MnP-type NiSi [Pnma], (001) surface, 5.5 Å film
functional: MACE-MPA-0 (machine-learned potential)
surface energy: 1.81 J/m²

ordered Hf0.5Zr0.5Si(010) surface [Pmc21], 15.9 Å thin film
functional: PBE
mean distance to the nearest neighbour: 2.582 Å
distance between the film's outermost nuclei: 14.80 Å
shortest distance between two atoms: 2.425 Å

beta-MoB(001) surface [Cmcm], 6.1 Å thin film
functional: r2SCAN
mean distance to the nearest neighbour: 2.031 Å
distance between the film's outermost nuclei: 4.554 Å
shortest distance between two atoms: 1.804 Å

PdTeSe [P3m1], (11-20) surface, 9.7 Å film
functional: PBEsol
density of states within about 0.2 eV of the Fermi level: 0.319 states/eV per atom